Crystal; System; Functional; Result
isolated Ga⁰–Y⁰ atom pair; minimum-energy electronic state among those found; scalar-relativistic r²SCAN; "highest occupied orbital energy (0.3 Å apart) -4.21 eV; highest occupied orbital energy (0.35 Å apart) -4.70 eV; highest occupied orbital energy (0.4 Å apart) -2.16 eV; highest occupied orbital energy (0.45 Å apart) -3.58 eV; highest occupied orbital energy (0.5 Å apart) -4.34 eV; highest occupied orbital energy (0.6 Å apart) -4.34 eV"
isolated Ar⁰–Cd⁰ atom pair; minimum-energy electronic state among those found; scalar-relativistic r²SCAN; "highest occupied orbital energy (0.7 Å apart) -3.51 eV; highest occupied orbital energy (0.8 Å apart) -3.56 eV; highest occupied orbital energy (0.9 Å apart) -3.78 eV; highest occupied orbital energy (1 Å apart) -3.88 eV; highest occupied orbital energy (1.1 Å apart) -3.87 eV; highest occupied orbital energy (1.2 Å apart) -3.84 eV"
Be + Be system (two neutral atoms in free space); minimum-energy electronic state among those found; scalar-relativistic r²SCAN; "highest occupied orbital energy (0.05 Å apart) -9.46 eV; highest occupied orbital energy (0.07 Å apart) -10.92 eV; highest occupied orbital energy (0.1 Å apart) -10.99 eV; highest occupied orbital energy (0.125 Å apart) -10.54 eV; highest occupied orbital energy (0.15 Å apart) -10.13 eV; highest occupied orbital energy (0.2 Å apart) -9.61 eV"
an isolated pair of neutral Si and Mo atoms; lowest electronic state found; scalar-relativistic r²SCAN; "highest occupied orbital energy (1.1 Å apart) -3.84 eV; highest occupied orbital energy (1.2 Å apart) -3.09 eV; highest occupied orbital energy (1.3 Å apart) -3.51 eV; highest occupied orbital energy (1.4 Å apart) -3.83 eV; highest occupied orbital energy (1.5 Å apart) -4.09 eV; highest occupied orbital energy (1.6 Å apart) -4.30 eV"
isolated Mg⁰–Mo⁰ atom pair; minimum-energy electronic state among those found; scalar-relativistic r²SCAN; "highest occupied orbital energy (0.2 Å apart) -3.04 eV; highest occupied orbital energy (0.25 Å apart) -3.09 eV; highest occupied orbital energy (0.3 Å apart) -3.60 eV; highest occupied orbital energy (0.35 Å apart) -3.54 eV; highest occupied orbital energy (0.4 Å apart) -3.28 eV; highest occupied orbital energy (0.45 Å apart) -3.87 eV"
isolated Kr⁰–Rh⁰ atom pair; minimum-energy electronic state among those found; scalar-relativistic r²SCAN; "highest occupied orbital energy (0.7 Å apart) -3.19 eV; highest occupied orbital energy (0.8 Å apart) -4.04 eV; highest occupied orbital energy (0.9 Å apart) -5.25 eV; highest occupied orbital energy (1 Å apart) -5.68 eV; highest occupied orbital energy (1.1 Å apart) -5.56 eV; highest occupied orbital energy (1.2 Å apart) -5.38 eV"
isolated Li⁰–Ar⁰ atom pair; minimum-energy electronic state among those found; scalar-relativistic r²SCAN; "highest occupied orbital energy (0.25 Å apart) -2.63 eV; highest occupied orbital energy (0.3 Å apart) -2.60 eV; highest occupied orbital energy (0.35 Å apart) -2.58 eV; highest occupied orbital energy (0.4 Å apart) -2.57 eV; highest occupied orbital energy (0.45 Å apart) -2.58 eV; highest occupied orbital energy (0.5 Å apart) -2.60 eV"
isolated He⁰–S⁰ atom pair; minimum-energy electronic state among those found; scalar-relativistic r²SCAN; "highest occupied orbital energy (0.25 Å apart) -9.63 eV; highest occupied orbital energy (0.3 Å apart) -9.16 eV; highest occupied orbital energy (0.35 Å apart) -8.61 eV; highest occupied orbital energy (0.4 Å apart) -8.23 eV; highest occupied orbital energy (0.45 Å apart) -8.01 eV; highest occupied orbital energy (0.5 Å apart) -7.88 eV"
an isolated pair of neutral Co and Kr atoms; lowest electronic state found; scalar-relativistic r²SCAN; "highest occupied orbital energy (2 Å apart) -3.83 eV; highest occupied orbital energy (2.2 Å apart) -4.06 eV; highest occupied orbital energy (2.4 Å apart) -4.00 eV; highest occupied orbital energy (2.6 Å apart) -3.94 eV; highest occupied orbital energy (2.8 Å apart) -3.95 eV"
isolated Ru⁰–Hg⁰ atom pair; minimum-energy electronic state among those found; scalar-relativistic r²SCAN; "highest occupied orbital energy (0.9 Å apart) -5.02 eV; highest occupied orbital energy (1 Å apart) -4.84 eV; highest occupied orbital energy (1.1 Å apart) -4.64 eV; highest occupied orbital energy (1.2 Å apart) -4.50 eV; highest occupied orbital energy (1.3 Å apart) -4.31 eV; highest occupied orbital energy (1.4 Å apart) -4.19 eV"
isolated Ge⁰–Br⁰ atom pair; minimum-energy electronic state among those found; scalar-relativistic r²SCAN; highest occupied orbital energy (2 Å apart) -3.84 eV
isolated C⁰–Kr⁰ atom pair; minimum-energy electronic state among those found; scalar-relativistic r²SCAN; "highest occupied orbital energy (0.9 Å apart) -4.33 eV; highest occupied orbital energy (1 Å apart) -4.34 eV; highest occupied orbital energy (1.1 Å apart) -4.43 eV; highest occupied orbital energy (1.2 Å apart) -4.53 eV; highest occupied orbital energy (1.3 Å apart) -4.62 eV; highest occupied orbital energy (1.4 Å apart) -4.71 eV"
isolated He⁰–Be⁰ atom pair; minimum-energy electronic state among those found; scalar-relativistic r²SCAN; "highest occupied orbital energy (0.25 Å apart) -6.89 eV; highest occupied orbital energy (0.3 Å apart) -6.28 eV; highest occupied orbital energy (0.35 Å apart) -5.83 eV; highest occupied orbital energy (0.4 Å apart) -5.50 eV; highest occupied orbital energy (0.45 Å apart) -5.25 eV; highest occupied orbital energy (0.5 Å apart) -5.06 eV"
isolated Ca⁰–La⁰ atom pair; minimum-energy electronic state among those found; scalar-relativistic r²SCAN; "highest occupied orbital energy (1.2 Å apart) -3.04 eV; highest occupied orbital energy (1.3 Å apart) -3.54 eV; highest occupied orbital energy (1.4 Å apart) -3.07 eV; highest occupied orbital energy (1.5 Å apart) -3.19 eV; highest occupied orbital energy (1.6 Å apart) -2.88 eV; highest occupied orbital energy (1.8 Å apart) -2.48 eV"
isolated Zn⁰–Pb⁰ atom pair; minimum-energy electronic state among those found; scalar-relativistic r²SCAN; "highest occupied orbital energy (0.35 Å apart) -3.88 eV; highest occupied orbital energy (0.4 Å apart) -3.99 eV; highest occupied orbital energy (0.45 Å apart) -5.09 eV; highest occupied orbital energy (0.5 Å apart) -5.05 eV; highest occupied orbital energy (0.6 Å apart) -5.38 eV; highest occupied orbital energy (0.7 Å apart) -6.01 eV"
isolated Pd⁰–Bi⁰ atom pair; minimum-energy electronic state among those found; scalar-relativistic r²SCAN; "highest occupied orbital energy (0.4 Å apart) -3.18 eV; highest occupied orbital energy (0.45 Å apart) -5.06 eV; highest occupied orbital energy (0.5 Å apart) -5.64 eV; highest occupied orbital energy (0.6 Å apart) -2.56 eV; highest occupied orbital energy (0.7 Å apart) -3.10 eV; highest occupied orbital energy (0.8 Å apart) -4.19 eV"
isolated Ti⁰–Hg⁰ atom pair; minimum-energy electronic state among those found; scalar-relativistic r²SCAN; "highest occupied orbital energy (1.3 Å apart) -3.68 eV; highest occupied orbital energy (1.4 Å apart) -3.53 eV; highest occupied orbital energy (1.5 Å apart) -4.13 eV; highest occupied orbital energy (1.6 Å apart) -3.94 eV; highest occupied orbital energy (1.8 Å apart) -3.79 eV; highest occupied orbital energy (2 Å apart) -3.74 eV"
isolated Te⁰–Lu⁰ atom pair; minimum-energy electronic state among those found; scalar-relativistic r²SCAN; "highest occupied orbital energy (1.5 Å apart) -3.62 eV; highest occupied orbital energy (1.6 Å apart) -3.43 eV; highest occupied orbital energy (1.8 Å apart) -3.80 eV; highest occupied orbital energy (2 Å apart) -4.00 eV; highest occupied orbital energy (2.2 Å apart) -4.22 eV; highest occupied orbital energy (2.4 Å apart) -4.45 eV"
isolated F⁰–Mn⁰ atom pair; minimum-energy electronic state among those found; scalar-relativistic r²SCAN; "highest occupied orbital energy (0.9 Å apart) -4.07 eV; highest occupied orbital energy (1 Å apart) -3.82 eV; highest occupied orbital energy (1.1 Å apart) -3.34 eV; highest occupied orbital energy (1.2 Å apart) -4.22 eV; highest occupied orbital energy (1.3 Å apart) -4.30 eV; highest occupied orbital energy (1.4 Å apart) -4.38 eV"
isolated Cu⁰–Zr⁰ atom pair; minimum-energy electronic state among those found; scalar-relativistic r²SCAN; "highest occupied orbital energy (0.6 Å apart) -3.65 eV; highest occupied orbital energy (0.7 Å apart) -3.94 eV; highest occupied orbital energy (0.8 Å apart) -3.87 eV; highest occupied orbital energy (0.9 Å apart) -3.95 eV; highest occupied orbital energy (1 Å apart) -4.03 eV; highest occupied orbital energy (1.1 Å apart) -4.02 eV"
an isolated pair of neutral Sb and Au atoms; lowest electronic state found; scalar-relativistic r²SCAN; "highest occupied orbital energy (0.9 Å apart) -6.44 eV; highest occupied orbital energy (1 Å apart) -6.69 eV; highest occupied orbital energy (1.1 Å apart) -6.04 eV; highest occupied orbital energy (1.2 Å apart) -5.28 eV; highest occupied orbital energy (1.3 Å apart) -5.20 eV; highest occupied orbital energy (1.4 Å apart) -5.66 eV"
isolated As⁰–Sr⁰ atom pair; minimum-energy electronic state among those found; scalar-relativistic r²SCAN; "highest occupied orbital energy (0.7 Å apart) -4.02 eV; highest occupied orbital energy (0.8 Å apart) -3.48 eV; highest occupied orbital energy (0.9 Å apart) -2.98 eV; highest occupied orbital energy (1 Å apart) -2.48 eV; highest occupied orbital energy (1.1 Å apart) -2.04 eV; highest occupied orbital energy (1.2 Å apart) -2.99 eV"
isolated Cr⁰–Sr⁰ atom pair; minimum-energy electronic state among those found; scalar-relativistic r²SCAN; "highest occupied orbital energy (2 Å apart) -2.69 eV; highest occupied orbital energy (2.2 Å apart) -2.39 eV; highest occupied orbital energy (2.4 Å apart) -3.15 eV; highest occupied orbital energy (2.6 Å apart) -3.17 eV; highest occupied orbital energy (2.8 Å apart) -3.21 eV"
isolated Ge⁰–Re⁰ atom pair; minimum-energy electronic state among those found; scalar-relativistic r²SCAN; "highest occupied orbital energy (0.35 Å apart) -2.08 eV; highest occupied orbital energy (0.4 Å apart) -1.86 eV; highest occupied orbital energy (0.45 Å apart) -1.99 eV; highest occupied orbital energy (0.5 Å apart) -2.81 eV; highest occupied orbital energy (0.6 Å apart) -4.81 eV; highest occupied orbital energy (0.7 Å apart) -4.64 eV"
isolated Lu⁰–Au⁰ atom pair; minimum-energy electronic state among those found; scalar-relativistic r²SCAN; "highest occupied orbital energy (1 Å apart) -4.24 eV; highest occupied orbital energy (1.1 Å apart) -4.09 eV; highest occupied orbital energy (1.2 Å apart) -3.93 eV; highest occupied orbital energy (1.3 Å apart) -3.74 eV; highest occupied orbital energy (1.4 Å apart) -3.83 eV; highest occupied orbital energy (1.5 Å apart) -3.57 eV"
an isolated pair of neutral He and Sr atoms; lowest electronic state found; scalar-relativistic r²SCAN; "highest occupied orbital energy (0.3 Å apart) -3.90 eV; highest occupied orbital energy (0.35 Å apart) -3.57 eV; highest occupied orbital energy (0.4 Å apart) -3.13 eV; highest occupied orbital energy (0.45 Å apart) -2.80 eV; highest occupied orbital energy (0.5 Å apart) -2.60 eV; highest occupied orbital energy (0.6 Å apart) -3.69 eV"
isolated Rh⁰–Cd⁰ atom pair; minimum-energy electronic state among those found; scalar-relativistic r²SCAN; highest occupied orbital energy (2.4 Å apart) -3.92 eV
isolated Co⁰–As⁰ atom pair; minimum-energy electronic state among those found; scalar-relativistic r²SCAN; "highest occupied orbital energy (0.25 Å apart) -5.46 eV; highest occupied orbital energy (0.3 Å apart) -5.30 eV; highest occupied orbital energy (0.35 Å apart) -3.44 eV; highest occupied orbital energy (0.4 Å apart) -2.49 eV; highest occupied orbital energy (0.45 Å apart) -2.48 eV; highest occupied orbital energy (0.5 Å apart) -2.87 eV"
isolated Y⁰–La⁰ atom pair; minimum-energy electronic state among those found; scalar-relativistic r²SCAN; "highest occupied orbital energy (1.4 Å apart) -3.53 eV; highest occupied orbital energy (1.5 Å apart) -3.54 eV; highest occupied orbital energy (1.6 Å apart) -3.05 eV; highest occupied orbital energy (1.8 Å apart) -2.50 eV; highest occupied orbital energy (2 Å apart) -2.49 eV; highest occupied orbital energy (2.2 Å apart) -2.70 eV"
an isolated pair of neutral P and Kr atoms; lowest electronic state found; scalar-relativistic r²SCAN; "highest occupied orbital energy (1.1 Å apart) -2.96 eV; highest occupied orbital energy (1.2 Å apart) -3.08 eV; highest occupied orbital energy (1.3 Å apart) -3.22 eV; highest occupied orbital energy (1.4 Å apart) -3.38 eV; highest occupied orbital energy (1.5 Å apart) -3.52 eV; highest occupied orbital energy (1.6 Å apart) -3.65 eV"
isolated Ar⁰–Mn⁰ atom pair; minimum-energy electronic state among those found; scalar-relativistic r²SCAN; "highest occupied orbital energy (3 Å apart) -4.22 eV; highest occupied orbital energy (3.25 Å apart) -4.35 eV; highest occupied orbital energy (3.5 Å apart) -4.44 eV"
isolated N⁰–Os⁰ atom pair; minimum-energy electronic state among those found; scalar-relativistic r²SCAN; "highest occupied orbital energy (1.1 Å apart) -4.39 eV; highest occupied orbital energy (1.2 Å apart) -4.33 eV; highest occupied orbital energy (1.3 Å apart) -5.38 eV; highest occupied orbital energy (1.4 Å apart) -5.56 eV; highest occupied orbital energy (1.5 Å apart) -5.68 eV"